Simulation summary

formula; symmetry; system; experimental value; method; remark; result
BiIrS; P213; -; -; HSE06; -; "valence-band Nv*K* at the HSE06 level 5.9; smallest principal hole effective mass (HSE06) 0.39 m₀; maximum effective mass of holes over all directions with the HSE06 hybrid functional 0.39 m₀; smallest HSE06 direct gap between the top two valence bands near the band edge 0.28 eV; assured hole Fermi surface complexity factor (HSE06) 5.9; assured hole density-of-states effective mass (HSE06) 1.27 m₀"
Ti4ON4; I4/m; (1 1 0)-oriented surface; -; r2SCAN+rVV10; -; work function Φ 3.65 eV
Sc4AsTe3; P63/mmc; -; -; r2SCAN+rVV10; -; magnetic moment per atom 0.00 μB/atom
LiCdInSe3; Cm; -; -; r2SCAN+rVV10; -; ΔEf -0.92 eV/atom
Sm5Ga2Te2; Cmce; -; -; r2SCAN; 4f moments left out; magnetic moment per atom 0.33 μB/atom
NbRuSb half-Heusler; -; -; -; r2SCAN; -; magnetic moment per atom 0.00 μB/atom
Pb7Bi4Se13; C2/m; -; -; r2SCAN+rVV10; -; "modulus of elasticity in shear 21 GPa; Young's modulus E 55 GPa"
VRu15; P-6m2; spin-restricted; -; r2SCAN; -; average volume per atom 13.5 A^3/atom
CuZnF5; P21/c; -; -; r2SCAN; -; magnetic moment per atom 0.00 μB/atom
InAlN2; Pna21; -; Al0.5In0.5N (alloy, wurtzite, P63mc): optical gap = 2.56 eV (film, sputtered on sapphire, degenerate n-type 10^20-10^21 cm-3, Burstein-Moss shifted); HSE06; -; theoretical Eg 2.78 eV
Ba2SiS4; Pnma; -; -; r2SCAN+rVV10; -; magnetic moment per atom 0.00 μB/atom
cubic BaZrO3; Pm-3m; Cl_i; -; the study of a defect (r2SCAN, against HSE06's band edges); -; defect formation enthalpy at mid-gap EF under the growth conditions most favourable to the defect 5.19 eV